Computed values

wurtzite GaN in P63mc, interstitial Co, charge +1, spin 1, about C3v symmetry, nucleus: N with 4 Ga at 1.94 to 1.96 Å, 5.55 Å from the atom with the most spin, mean of 3 alike
functional: HSE06 hybrid DFT
a_iso(¹⁴N): 0.52 MHz
¹⁴N anisotropic hyperfine constant b (A∥ = a + 2b): 0.09 MHz
¹⁴N nuclear quadrupole coupling constant: 0.07 MHz
spin-up minus spin-down electron count in the atom's Voronoi cell: 0.003 electrons
p contribution to the site's PAW-sphere spin magnetisation: 0.002 electrons

beta-silicon nitride in P6_3/m, yttrium dopant on a silicon site, charge -2, spin 1/2, about Cs symmetry, nucleus: N with 2 Si at 1.62 to 1.65 Å and 1 Y at 2.11 Å, 2.11 Å from the atom with the most spin, mean of 2 alike
functional: DD-PBE0 on HSE06 geometries
remark: this charge is never the stable one
a_iso(¹⁴N): 10.0 MHz
¹⁴N anisotropic hyperfine constant b (A∥ = a + 2b): 1.10 MHz
spin-up minus spin-down electron count in the atom's Voronoi cell: 0.039 electrons